r²SCAN, of the electrons alone, at long wavelengths gives Mg3O6Te (R-3) a birefringence magnitude of 0.014 and a refractive index of 1.763. r²SCAN's bands fitted to HSE06's (with spin-orbit coupling) gives Ta2Te9 (P-1) a HSE06 band gap of the underlying bands, including spin–orbit coupling of 0.79 eV. r²SCAN, from the Fermi surface predicts that Ir2KO6 (P-31m) has an average plasma frequency of 1.02 eV. time-dependent r²SCAN predicts that BS4Y5 (C2/m) has a main EELS peak energy (TDDFT) of 18.2 eV. DFT-HSE06 predicts that HgZn3Se4 (Pmn21) has a theoretical smallest direct band-gap energy Eg,dir of 1.70 eV. r²SCAN+rVV10 predicts that Se2Te (C2) has a r2SCAN-BTE κl ∥ a at 300 K of 1.11 W m⁻¹ K⁻¹, a lattice thermal conductivity along the b axis at 300 K (BTE, r2SCAN) of 1.57 W m⁻¹ K⁻¹, a r2SCAN BTE lattice thermal conductivity along c at 300 K of 3.66 W m⁻¹ K⁻¹, a Λ50 at 300 K (phonon BTE, r2SCAN) of 16.9 nm, an isotope-pure κph at T = 300 K, averaged over directions (BTE, r2SCAN) of 2.14 W m⁻¹ K⁻¹ and a four-phonon (4ph) share of scattering among the phonons responsible for heat transport at 300 K from the Peierls–Boltzmann equation in r2SCAN of 7.9 %. r²SCAN, at 300 K with vibrations predicts that Co3Fe5 (Im-3m) has an equilibrium volume at 300 K (r2SCAN + phonons) of 11.52 Å³ per atom. derived from Berry phases under strain for piezoelectricity (r²SCAN, with HSE06's ε∞) gives Li2MnS4Si (I-4) a clamped piezoelectric film sensing FoM of 3.7 GV/m.